Calculated properties

TM predicts that NbMoSe4 (space group P-3m1) (+0.75% uniaxial strain along [11-20]) has a density of states within about 0.4 eV of the Fermi level of 0.395 states/eV per atom.

DFT-HSE06 predicts that Ba₂CaF₆ (space group #139) has a calculated smallest direct gap of 8.334 eV.